Computed values

Q: What does DFT-r2SCAN give for tin on the copper site (site 2 of 2) in permingeatite (Cu₃SbSe₄) (1/12 substitution)?
A: The a-axis length is 5.735 Å, the cell length c is 11.45 Å, the mean distance between the dopant and its 4 nearest neighbours is 2.600 Å and the change in average atomic volume is 4.013 %.

Q: What does DFT-HSE06 give for neutral antisite gallium on the arsenic sublattice (site 3 of 5) in Ga₇PAs₅Sb (#8) (simulation box of 42 atoms)?
A: The calculated widest band gap in the vicinity of the Fermi level is 0.887 eV and the calculated energy of the lowest unoccupied state relative to the highest occupied state is 0.000 eV.

Task: estimate the SOGGA result for the (100) surface plane of SrMg₂PtIn intermetallic (#107) (6.6 Å thick layer) (remark: doubtful: it includes the strain energy of another functional's geometry).
Answer: specific surface energy 0.9 J/m²

Q: What does DFT-r2SCAN give for the (112̄0) surface plane of MnSe (manganese selenide) (#194) (5.6 Å thick layer) (remark: not the ground state; doubtful: it includes the strain energy of another functional's geometry)?
A: The specific surface energy is 0.6 J/m².

Task: estimate the DFT-r2SCAN result for the (110) surface of TaO (Pm-3m) (12.8 Å film).
Answer: avg. NN distance rNN 2.034 Å, vertical distance between the film's topmost and bottommost nuclei 11.53 Å and shortest interatomic contact 1.936 Å

Q: What does DFT-r2SCAN give for the (001) surface of V2W5 (C2/m) (13.7 Å film)?
A: The calculated energy gap is 0.0 eV.

Q: What does DFT (LDA) give for KLiPdCl₆ (potassium lithium palladium chloride) (#149)?
A: The formation energy from the elements is -1.4 eV per atom.

Q: What does DFT-r2SCAN give for Sr substituting for Ac in NaLi2AcP2 (P-3m1) (11.1% Sr)?
A: The a-axis length is 4.403 Å, the cell length c is 7.248 Å, the mean distance between the dopant and its 6 nearest neighbours is 3.200 Å and the change in average atomic volume is -0.206 %.

Q: What does r²SCAN+rVV10 give for neutral nitrogen in an interstitial position in Ti₃Rh₂NiGaAl₂ (#38) (simulation box of 27 atoms)?
A: The density of states N(E) averaged over approximately EF ± 0.4 eV is 0.488 states/eV per atom.

Task: estimate the DFT-HSE06 result for ordered Pt₂Ge₀.₂Si₀.₈ (#2).
Answer: density of states N(E) averaged over approximately EF ± 0.4 eV 0.187 states/eV per atom

Q: What does DFT-HSE06 give for Zr₂FeIn intermetallic (#123) (remark: doubtful: it includes the strain energy of another functional's geometry)?
A: The formation energy from the elements is -0.1 eV per atom.

Task: estimate the DFT-HSE06 result for nickel on the rhodium site in Mg₅RhAg intermetallic (#123) (1/4 substitution).
Answer: substitution energy E_sub 1.4 eV

Q: What does HSE06+D3(BJ) give for a 2D sheet of ThSe₂Cl₂ (#12) (3L)?
A: The calculated energy gap is 2.2 eV.

Q: What does DFT-r2SCAN give for tin on the antimony site in NaMgSb (sodium magnesium antimonide) (#129) (1/16 substitution)?
A: The calculated widest band gap in the vicinity of the Fermi level is 1.256 eV and the calculated energy of the lowest unoccupied state relative to the highest occupied state is 0.000 eV.

Q: What does DFT-PBEsol give for a (001) film of TiPdP (about 11 Å thick (on the ordered crystal's own axes), with V for the outermost Ti)?
A: The density of states N(E) averaged over approximately EF ± 0.2 eV is 0.823 states/eV per atom, the spin polarisation near the Fermi level is 2.23 % and the maximum site-projected spin moment is 1.618 μB.

Task: estimate the DFT-HSE06 result for the neutral silver self-interstitial in Sc₃Ag₄Ge₂ (scandium silver germanide) (#157) (simulation box of 27 atoms).
Answer: density of states N(E) averaged over approximately EF ± 0.4 eV 0.304 states/eV per atom

Task: estimate the r²SCAN+SOC result for the (101̄0) surface plane of Mg₃Ru₂PtSn₃ intermetallic (#189) (6.5 Å thick layer).
Answer: vacuum work function 4.4 eV

Q: What does WC give for arsenic on the nitrogen site (site 2 of 2) in LiCaGaN₂ (lithium calcium gallium nitride) (#14) (1/16 substitution) (remark: doubtful: it includes the strain energy of another functional's geometry)?
A: The substitution energy E_sub is 2.6 eV.

Task: estimate the DFT-PBEsol result for MgHfPtPd intermetallic (#216).
Answer: lowest q = 0 optical phonon frequency ν_opt (minus sign if imaginary) 92.49 cm-1

Q: What does PET-OMat-S (machine-learned potential) give for iridium on the platinum site in Fe₂Pt intermetallic (#227) (1/8 substitution)?
A: The substitution energy E_sub is 0.5 eV.

Q: What does DFT-HSE06 give for RbTlAu2I4 (I222)?
A: The calculated energy gap is 3.3 eV.

Task: estimate the DFT-HSE06 result for a neutral Sc-on-In antisite in Sc2In2GaN5 (R-3m) (30-atom cell, from the pure elements).
Answer: E_form -4.7 eV

Task: estimate the DD-RSH-CAM result for a neutral O vacancy in Na2Pd3O4 (Immm) (36-atom cell).
Answer: calculated widest band gap in the vicinity of the Fermi level 2.176 eV and calculated energy of the lowest unoccupied state relative to the highest occupied state 2.176 eV

Task: estimate the r²SCAN+D3(BJ) result for a 2D sheet of α-ZrI₂ (2L).
Answer: IP 4.2 eV

Task: estimate the DFT (LDA) result for CsAlSe₂ (cesium aluminum selenide) (#15).
Answer: calculated min. direct gap 2.460 eV

Q: What does DFT-HSE06 give for Hf₃TiIn intermetallic (#63)?
A: The calculated energy gap is 0.0 eV.

Task: estimate the PET-OMat-S (machine-learned potential) result for the (10-10) surface of Mn5Co (P-62m) (3.7 Å film).
Answer: specific surface energy 2.9 J/m²

Task: estimate the HISS result for the (001) surface plane of WIr₈ intermetallic (#139) (7.7 Å thick layer) (remark: doubtful: it includes the strain energy of another functional's geometry).
Answer: specific surface energy 4.0 J/m²

Task: estimate the DFT-PBEsol result for Ag substituting for Pd in Mg5PdZn2 (Fmmm) (1 in 4).
Answer: mean distance between the dopant and its 10 nearest neighbours 2.957 Å and change in average atomic volume 1.169 %

Q: What does DFT-r2SCAN give for the (100) surface of CaMnRuGe2 (I-4m2) (4.0 Å film)?
A: The net magnetic moment μ is 0.8 μ_B/atom.

Task: estimate the r²SCAN+rVV10 result for the (110) surface plane of MgSc₂Ni intermetallic (#123) (6.8 Å thick layer).
Answer: specific surface energy 1.4 J/m²

Task: estimate the r²SCAN50 result for neutral antisite vanadium on the zinc sublattice (6-fold site) in ZnV₂O₄ (zinc vanadium oxide) (#160) (simulation box of 28 atoms) (remark: doubtful).
Answer: calculated widest band gap in the vicinity of the Fermi level 3.968 eV